Calculated properties

Measurements on Al (Fm-3m) find a mean surface energy of 1.14 J/m² (in ultra high vacuum or helium). Within r2SCAN+D3(BJ)-ATM, the hcp Al(10-11) surface [P6_3/mmc] (film 19.6 angstroms in thickness) is found to have a surface energy σ of 1.14 J/m².
Within HSEsol, the (110) surface of Y2AgSe [Cmcm] (3.9 Å film) (remark: doubtful: it includes the strain energy of another functional's geometry) is found to have a surface energy σ of 1.22 J/m².
the monoclinic Y6AsSe5(010) surface [C2/m] (film 18.1 angstroms in thickness) was studied in r2SCAN+SOC (remark: doubtful: it includes the strain energy of another functional's geometry), where its surface energy σ equals 0.91 J/m².
the orthorhombic Mg2SSe(100) surface [Pmmn] (film 3.8 angstroms in thickness) was studied in PET-OMAD-S (machine-learned potential), where its surface energy σ equals 0.64 J/m².
Within DFT-HSE06, the hexagonal Mg2RuIn(0001) surface [P6_3/mmc] (film 4.2 angstroms in thickness) (remark: doubtful: it includes the strain energy of another functional's geometry) is found to have a surface energy σ of 1.04 J/m².
the tetragonal InAl4N5(100) surface [I-4] (film 14.2 angstroms in thickness) was studied in DFT-r2SCAN, where its surface energy σ equals 3.64 J/m².
Within DFT-r2SCAN, the orthorhombic LaRu2AlO6(010) surface [Pmn2_1] (film 11.1 angstroms in thickness) is found to have a surface energy σ of 1.12 J/m².
The (0001) surface of Ag3InGa3 [P63/mmc] (11.9 Å film) was studied in SG4 (remark: doubtful: it includes the strain energy of another functional's geometry), where its surface energy σ equals 0.64 J/m².
Within DFT-PBEsol, the monoclinic Cu2ZnSiS3Se(010) surface [Cm] (film 3.7 angstroms in thickness) is found to have a surface energy σ of 0.56 J/m².
the trigonal MgAs2O6(11-20) surface [P-31m] (film 7.2 angstroms in thickness) was studied in SevenNet-l3i5 (machine-learned potential), where its surface energy σ equals 1.08 J/m².
the tetragonal SrLa2Sn2(100) surface [P4/mbm] (film 13.5 angstroms in thickness) was studied in MACE-MPA-0 (machine-learned potential), where its surface energy σ equals 0.84 J/m².
the orthorhombic Li2O(001) surface [Pnma] (film 11.7 angstroms in thickness) was studied in DFT-HSE06, where its surface energy σ equals 0.62 J/m².
Within DFT-r2SCAN, the monoclinic BaTiS4(001) surface [C2/c] (film 13.9 angstroms in thickness) is found to have a surface energy σ of 0.29 J/m².
Within rMS-RPBEl, the orthorhombic LiVF4(100) surface [Cmmm] (film 9.6 angstroms in thickness) (remark: doubtful: it includes the strain energy of another functional's geometry) is found to have a surface energy σ of 1.60 J/m².
Within r2SCAN+rVV10+SOC, the tetragonal Ca2Pd3(100) surface [P4/mbm] (film 3.5 angstroms in thickness) (remark: doubtful: it includes the strain energy of another functional's geometry) is found to have a surface energy σ of 1.15 J/m².
the tetragonal Fe7Co(100) surface [I4/mmm] (film 9.9 angstroms in thickness) was studied in MACE-MPA-0 (machine-learned potential), where its surface energy σ equals 2.45 J/m².
the cubic TaW(311) surface [Fd-3m] (film 5.8 angstroms in thickness) was studied in EAM (force field), where its surface energy σ equals 2.80 J/m².
the HT-TiPtGe(001) surface [Pnma] (film 11.2 angstroms in thickness) was studied in MACE-MPA-0 (machine-learned potential), where its surface energy σ equals 1.75 J/m².
Within DFT-PBEsol, the orthorhombic ZrInSb2(010) surface [Amm2] (film 7.9 angstroms in thickness) is found to have a surface energy σ of 0.92 J/m².
Within DFT-HSE06, the L12 TaCo3(311) surface (film 5.4 angstroms in thickness) (remark: doubtful: it includes the strain energy of another functional's geometry) is found to have a surface energy σ of 1.68 J/m².
Within r2SCAN+SOC, the tetragonal Hf3RuPd2(110) surface [P4/mmm] (film 4.5 angstroms in thickness) (remark: doubtful: it includes the strain energy of another functional's geometry) is found to have a surface energy σ of 1.68 J/m².
Within HISS, the rhombohedral In2Ga2STe3(11-20) surface [R3m] (film 6.2 angstroms in thickness) (remark: doubtful: it includes the strain energy of another functional's geometry) is found to have a surface energy σ of 0.14 J/m².
The (11-20) surface of Co3PdNi2 [P3m1] (7.6 Å film) was studied in DFT-HSE06 (remark: doubtful: it includes the strain energy of another functional's geometry), where its surface energy σ equals 1.17 J/m².
Within DFT (LDA), the tetragonal RuCuAl4(101) surface [P4/mmm] (film 10.0 angstroms in thickness) (remark: doubtful: it includes the strain energy of another functional's geometry) is found to have a surface energy σ of 1.37 J/m².
Within DFT-HSE06, the tetragonal TiPd4Ni3Ge4(001) surface [P-42m] (film 19.2 angstroms in thickness) (remark: doubtful: it includes the strain energy of another functional's geometry) is found to have a surface energy σ of 0.84 J/m².
the tetragonal IrCu8(110) surface [I4/mmm] (film 10.8 angstroms in thickness) was studied in optB86b-vdW (remark: doubtful: it includes the strain energy of another functional's geometry), where its surface energy σ equals 1.82 J/m².
Within DFT-r2SCAN, the tetragonal YNi4Sn6(001) surface [I-42m] (film 13.9 angstroms in thickness) is found to have a surface energy σ of 0.53 J/m².
The (001) surface of Zr6NO2 [Pnnm] (19.4 Å film) was studied in DFT (LDA) (remark: doubtful: it includes the strain energy of another functional's geometry), where its surface energy σ equals 2.16 J/m².
The (110) surface of YAg2Al [Fm-3m] (7.1 Å film) was studied in HISS (remark: doubtful: it includes the strain energy of another functional's geometry), where its surface energy σ equals 1.15 J/m².
Within HSE03, the cubic HfNiGe(110) surface [F-43m] (film 10.2 angstroms in thickness) (remark: doubtful: it includes the strain energy of another functional's geometry) is found to have a surface energy σ of 2.36 J/m².
Within DFT-r2SCAN, the (110) surface of MgYAu2 [P4/mmm] (4.8 Å film) is found to have a surface energy σ of 0.90 J/m².
the monoclinic BaAsF(010) surface [C2/m] (film 8.9 angstroms in thickness) was studied in rev-vdW-DF2 (remark: doubtful: it includes the strain energy of another functional's geometry), where its surface energy σ equals 0.49 J/m².